Simulation summary

formula & space group & system & theory & remark & result \\
\hline
Si(CH3)2(OH)-OH + H2O reaction (aqueous, H3PO4-assisted, Si-O cleavage, low-k OSG cluster model) & - & 3 further explicit waters, etchant at 1 mol/L, direct path with no adduct & ωB97M-V/SMD//B3LYP-D4 & this method missed its lab check & reactant complex (RC) electronic energy relative to infinitely separated reactants -51.1 kJ mol⁻¹; electronic energy of the transition state relative to the separated reactants (Si-O forms, Si-O breaks and H transfer) 24.0 kJ/mol; electronic energy of the post-reaction complex with respect to the separated reactants -47.3 kJ mol⁻¹ \\
monoclinic hafnium(IV) oxide & - & Co interstitial (Co_i), charge -1, atom: O with 1 Co at 1.88 Å and 3 Hf at 2.07 to 2.18 Å, 1.9 Å from the defect & r²SCAN & - & ground-state partial charge on oxygen from Bader analysis -1.25 e; change in O Bader charge relative to the perfect crystal 0.04 e \\
clean Ge(111)-2×2 adatom surface & - & reaction GaCl3(g) → GaCl2* + Cl* (dissociative adsorption; GaCl2 goes to the Ge rest atom and Cl to the Ge adatom) at an adatom and the nearest rest atom (bare Ge and bare Ge), 1.66 nm² cell & rev-vdW-DF2//r2SCAN+rVV10 & r2SCAN+rVV10 missed its lab check on barriers & surface reaction barrier from the adsorbed reactant, E_act 0.37 eV; energy of the transition state above the separated reactants -1.25 eV; reverse activation energy 0.02 eV \\
amorphous Ga-Zn-O with Ga:Zn = 1:5 & - & O atom (bonded to 1 Ga and 2 Zn at 1.83 to 1.94 Å), defect-free, quenched sample 5 & LAK on r2SCAN geometries & such values missed their lab check; a learned potential made the glass & oxygen-17 quadrupolar coupling C_Q 3.03 MHz \\
Ni(CH2CHCH2)2* → Ni(CH2CHCH2)(CH2CCH2)* + H* on NiSi2(111), Si-terminated, 5.2 CH3 nm⁻² precoverage & - & 1.15 nm² cell & rev-vdW-DF2 & this method missed its lab check on clean surfaces' barriers; the surface itself rearranges; it binds differently on the clean surface & transition-state energy relative to that on the clean surface, both referenced to the gas phase 1.47 eV \\
bare Mo(110) slab & - & Si atom (bonded to 3 H and N, and to 2 Mo of the surface) of intact adsorbed SiH3(NEt2), coverage 0.89 per nm² & PBEsol ΔSCF on r2SCAN+rVV10 geometries & its lab check passed, but had no case like this; at best metastable, as a reacted form is lower & Si 2p3/2 binding energy (referenced to the Fermi level, calibrated to one measured line) 100.32 eV \\
bare ruthenium (0001) substrate & - & band of the torsion of CH3 bonded to N (the higher in wavenumber of 2 such; 6 modes per cell) at the reacting site after the step Ta(NMe2)5 → Ta(NMe2)4* + NMe2*, 1.0 nm² cell & r2SCAN+rVV10 & such values missed their lab check in r2SCAN+rVV10; the product may have lower forms & intensity-weighted centroid of the harmonic frequencies 384 cm⁻¹; harmonic vibrational frequency upon H-to-D isotopic substitution 304 cm⁻¹ \\
In substituting for As near the interface between HfO2 and In-terminated InAs(001) & - & 5.0 Å into the InAs from interface 2, the lower cation-terminated (001) face of InAs against HfO2, at a site bonded to 4 In & HSE06 & one site in one model & total spin moment in charge state -2 0.00 Bohr magnetons; In–In bond length, the shortest bond of the In atom, in charge state -2 2.668 angstrom; intrinsic atomic orbital charge, In atom, q = -2 -0.39 e \\
Ba-doped monoclinic HfO2 (P21/c) with Ba on 6.25% of cation sites and charge-compensating vacancies on 3.12% of O sites & - & clamped to the polar phase's (001) plane at -2% biaxial strain, in its own lowest orientation, one quasi-random Hf30Ba2O62 cell & HSE06 on r2SCAN+rVV10 geometries & not checked against measurements; the monoclinic phase is strongly distorted & ΔE vs. polar Pca21 film -11.8 meV per formula unit \\
V_O defect in the interface region of a-HfO2 on a-SiO2, interface model 2 & - & 1.0 Å into the amorphous HfO2 from interface 1, total charge 0, reaction: the O vacancy + H2 → 2 H on its cations & HSE06 & one path at one site in one model; the H2 is bound to the site; not checked against measurements & EIS relative to neutral site + H2(g) 0.58 eV; apparent reaction barrier measured from the isolated neutral site and gaseous H2 0.65 eV; EFS − E(site⁰) − E(H2, gas) -0.69 eV \\
c-boron nitride & - & B self-interstitial (B_i), charge +1, D2d symmetry, local vibrational mode: the 2nd highest of 2, degenerate & PBEsol at r2SCAN's lattice & - & harm. freq. 1394 cm⁻¹ \\
H2SO4-assisted Si(NH2)3-N(SiH3)2 + H2O reaction (aqueous Si–N cleavage, silicon nitride cluster model) & - & 3 further explicit waters, etchant at 1 mol/L, its parts already together, associative path & ωB97M-V/SMD//B3LYP-D4 & this method missed its lab check; probably overstates the barrier, as another protonated group would leave first; a lower path may exist; ωB97M-V's Si-N barriers are far below those from measured etch rates & ΔG‡ component at 25 °C from the electronic energy in vacuum 129.4 kJ mol⁻¹; continuum solvation component of the Gibbs free energy barrier at 25 °C -27.9 kJ mol⁻¹; vibrational zero-point term in the activation Gibbs energy at T = 25 °C -15.6 kJ mol⁻¹; thermal enthalpy part of the Gibbs energy barrier at 25 °C 0.5 kJ mol⁻¹; -TΔS term in the Gibbs free energy barrier at 25 °C -3.2 kJ mol⁻¹ \\
α-cristobalite SiO2(101) with 4.9 single silanols per nm² & - & band of the Si-O stretch of O bonded to Mo and Si (one mode per cell) at the reacting site after the step O-MoOCl3* + H2O → O-MoOCl2(OH)* + HCl (earlier: MoOCl4 binds at O-H and loses Cl as HCl), 1.6 nm² cell & PBEsol & not checked against measurements; the product may have lower forms & per-cell infrared absorption intensity for light polarized normal to the surface 240 km/mol \\
clean AlAs(110) & - & reaction Si2H6(g) → SiH3* + SiH3* (dissociative adsorption; SiH3 goes to the Al atom and SiH3 to the As atom) at two bonded surface atoms (bare Al and bare As), 1.36 nm² cell & transition-state theory on RPBE//r2SCAN+rVV10 & r2SCAN+rVV10 missed its lab check on barriers & decadic logarithm of the rate of passage over the barrier (s⁻¹ per empty site) starting from gas at 1 Torr and 400 °C -8.2; decadic logarithm of the rate of passage over the barrier (s⁻¹ per empty site) starting from gas at 1 Torr and 550 °C -6.3; decadic logarithm of the rate of passage over the barrier (s⁻¹ per empty site) starting from gas at 1 Torr and 700 °C -5.0 \\
4H-carborundum & - & Mg-for-Si substitution next to the C self-interstitial (Mg_Si–C_i), 4H polytype, charge +1, Cs symmetry, local vibrational mode: the 7th highest of 8, mostly of atoms other than the defect's C and Mg, in a phonon gap & r²SCAN & its lab check passed, but had no case like this & ¹²C→¹³C isotope shift of the harmonic frequency for the defect's C atom -0.6 cm⁻¹; ¹²C→¹³C isotope shift of the harmonic frequency for one C atom 2.11 Å from the defect's Mg -1.1 cm⁻¹ \\
Al2SbAs & P-4m2 & interstitial O, an ordered alloy & HSE06 & a lower state may be missing; this method missed its lab check & upper limit of the stable charge-state range 1 e; lowest stable charge state q -2 e \\
ordered Hf0.5Zr0.5O2 & #7 & oxygen–zirconium divacancy (VO–VZr), on the O site with 2 Hf + 1 Zr neighbours at a mean 2.11 Å, net spin 0 μB at charge +2 and 1 μB at charge +1, in a metastable form at charge +2 & HISS & a lower electronic state was found; such values missed their lab check & vertical emission energy for recombination of a conduction band electron with the defect in charge state +2 4.10 eV \\
gaseous InCl2(StBu) & - & name: (tert-butanethiolato)dichloroindium & G0W0@ωB97X-D3(BJ)//ωB97X-D3(BJ) & - & binding energy of occupied level 1 counted down from the HOMO, degenerate levels counted once 9.6 eV \\
bare Si(100), with buckled dimers (p(2×2)) & - & reaction SiH2Cl2 → SiH2Cl* + Cl* (dissociative adsorption), 1.18 nm² cell & rev-vdW-DF2//r2SCAN+rVV10 & r2SCAN+rVV10 missed its lab check on barriers; a barrierless path may exist & E(TS) − E(adsorbed reactants) 0.08 eV; ΔETS (vs. separated reactants) -0.39 eV; reverse activation energy 1.82 eV; overall barrier height, max(Ej − Ei) over all states i and later states j 0.08 eV \\
wurtzite AlN with Mg on 25% of the cation sites and Zr on 25% of the cation sites, with the dopants confined to every second basal plane & - & stress-free, Al24Mg12Zr12N48 cell & r2SCAN+rVV10 & this method missed its lab check & electromechanical coupling coefficient k_t² 16.6 % \\
polar orthorhombic (Pca21) Hf0.5Zr0.5O2 with Sr on 3.12% of the cation sites and Ta on 6.25% of the cation sites & - & stress-free, one quasi-random Zr15Hf14Ta2SrO64 cell, uniform polarization reversal with the polar and spacer layers swapping roles & r2SCAN+rVV10 & - & average volume per cation in the transition-state structure 33.85 Å³; calculated electronic band gap (at the transition state) 4.40 eV \\
reaction Ru(tmm)(CO)* → Ru(CO)* + tmm* on Al/Ru-terminated RuAl(110) & - & tmm: trimethylenemethane & harmonic transition-state theory on optB88-vdW//rev-vdW-DF2 & the same calculation in rev-vdW-DF2 missed its lab check on barriers; no saddle, and the path may rise further & log10 k_fwd (s⁻¹) at 200 °C 5.2; log10 k_fwd (s⁻¹) at 300 °C 6.6; log10 k_fwd (s⁻¹) at 400 °C 7.6; log10 of the backward rate constant in site⁻¹ s⁻¹ at 300 °C and unit coverages 13.1 \\
threefold-coordinated Ge atom with one dangling bond and three O neighbours, near the interface between GeO2 and Ge(001) & - & 3.7 Å into the amorphous GeO2 from interface 2, total charge 0, reaction: Ge-H + NH3 → Ge-NH2 + H2 & HISS + transition-state theory with a kT/h prefactor & one path at one site in one model; the bonds that change differ from those named; the products have a lower arrangement; not checked against measurements & log10 of the ZPE-corrected reverse rate constant in s⁻¹ at 125 °C -2.4; log10 of the ZPE-corrected reverse rate constant in s⁻¹ at 400 °C 4.1 \\
wurtzite GaN & P63mc & P on N's site next to a vacancy of Ga, net spin 0 μB at charge -1 and 1 μB at charge -2 & HSE06 & the same atoms are lower as another defect & E(2−/1−) - E_VBM 2.40 eV; E_CBM - E(2−/1−) 0.81 eV \\
one additional Mo atom in a densified amorphous SiO2 network & - & charge 0, mean over cells & r²SCAN & the glass is a bond-switching model & Q_Bader(Mo) at the initial minimum of the migration path 1.04 e; net spin moment at the initial site of the migration path 4 Bohr magnetons; nearest-neighbor distance of Mo in the initial state of migration 1.99 angstrom; strain energy of the amorphous host at the initial state of the hop 5.59 eV \\
MgF2 in its bulk form & P42/mnm & etch reaction MgF2(s) + 2 PEt3(g) → MgF2(PEt3)2(g) & ωB97M-V//r2SCAN+rVV10 & only r2SCAN+rVV10 has a lab check's verdict & overall reaction energy per removed atom 2.14 eV \\
out-diffusion of F at the tetragonal MoSi2(112) surface with Si termination & - & the most weakly bound atom of an adsorbed layer of 9.7 F atoms/nm² (8 per cell), with the others left on the surface, from its most stable site up to 2.15 Å deep to that on the surface & RPBE on rescaled rev-vdW-DF2 geometries & not checked against measurements; a whole plane shifted sideways, so it may depend on the slab's size; a lower route may have been missed & overall activation barrier Ea (not ZPE-corrected) 0.58 eV \\
vacancy-compensated Sc-doped Pca2₁ HfO2, Sc on 6.25% of cation sites and vacancies on 1.56% of O sites & - & (111) film at +3% biaxial strain, one quasi-random Hf30Sc2O63 cell, lowest unconstrained path found for polarization reversal in 32 formula units & HSE06 on r2SCAN+rVV10 geometries & not checked against measurements; the saddle is unconfirmed & ΔEsw (switching barrier) 25.5 meV per formula unit \\
S-doped InN (P63mc, 2.78% of N sites substituted, 8.9×10²⁰ cm⁻³) & - & periodic array of neutral dopants, at the undoped r2SCAN lattice, no spin-orbit coupling & TASK on r2SCAN geometries & the same calculation in HSE06 missed its lab check & Burstein–Moss shift of the undoped host at the same electron concentration in the rigid-band approximation 1.693 eV; optical mass m_opt of the unperturbed host bands filled to the same electron concentration 0.390 m₀; unscreened plasma frequency ħω_p (rigid-band model of the undoped host, same electron density) 1.77 eV \\
HCHO adsorbed on CH2CHCH2-precovered Ir(111) with 2.9 CH2CHCH2 per nm² & - & 1.03 nm² cell & RPBE//rev-vdW-DF2 & the same calculation in rev-vdW-DF2 missed its lab check on clean surfaces & adsorption energy (negative values indicate binding) 0.09 eV \\
aqueous cleavage of the Si-P bond of SiH2(OH)-PH2 (a cluster model of phosphorus-doped silicon) by HF2⁻ with NH4⁺ & - & 3 further explicit waters, etchant at 1 mol/L, its parts already together, associative path & PBE0-D3(BJ)/SMD//B3LYP-D4 & this method missed its lab check & reactant-complex free energy at 25 °C, referenced to the free reactants 16.6 kJ mol⁻¹; Gibbs energy change at 25 °C on going from the separated reactants to transition state 1 (Si-F formation accompanied by 2 H transfers) 53.6 kJ mol⁻¹; Gibbs free energy change for forming the intermediate adduct from the separated reactants at 25 °C 37.6 kJ mol⁻¹; Gibbs free energy of TS2 (Si–P bond cleavage with 2 H transfers) relative to the separated reactants at 25 °C 47.7 kJ mol⁻¹; ΔG of the product complex vs. separated reactants (25 °C) -58.7 kJ mol⁻¹ \\
ZnInGaO4 (IGZO) & #160 & Pt-for-Ga substitution (PtGa), ordered model, neutral, 1 unpaired electron, averaged over directions & r2SCAN + T-matrix and Boltzmann transport & this method missed its lab check; leaves out scattering by the defect's spin or reorientation; the real, disordered material conducts heat much less well & lattice contribution to the thermal conductivity at 300 K with 1 × 10¹⁷ defects per cm³ 24.0 W/(m·K); phonon thermal conductivity at 300 K and a defect density of 1 × 10¹⁸ cm⁻³ 23.7 W/(m·K); lattice thermal conductivity κl (300 K, 1e19 defects/cm³) 21.9 W/(m·K); κL at 300 K with 1 × 10²⁰ defects/cm³ 15.7 W/(m·K); phonon thermal conductivity at 300 K and a defect density of 1 × 10²¹ cm⁻³ 7.69 W/(m·K) \\